DFT results

## BaIr2Sn2 [Fddd]
r2SCAN+D3(BJ) results
formation energy: -0.44 eV/atom